Simulation summary

Crystal	Symmetry	System	Method	Remark	Result
ζ-Nb2O5	-	point defect K_Nb	r2SCAN	-	minimum K–O interatomic distance in charge state +4 2.39 Å; K off-site displacement, q = +4 0.67 Å; minimum K–O interatomic distance in charge state +3 2.39 Å; K off-site displacement, q = +3 0.61 Å; minimum K–O interatomic distance in charge state 0 2.40 Å; K off-site displacement, q = 0 0.73 Å
α-quartz GeO2	-	point defect K_Ge	DD-RSH-CAM	this charge state isn't settled	minimum K–O interatomic distance in charge state -2 2.44 Å; K off-site displacement, q = -2 1.23 Å; minimum K–O interatomic distance in charge state -3 2.50 Å; K off-site displacement, q = -3 0.32 Å
HfZrO4	P-1	point defect K_Hf, an ordered alloy	r2SCAN	-	minimum K–O interatomic distance in charge state -3 2.31 Å; K off-site displacement, q = -3 0.11 Å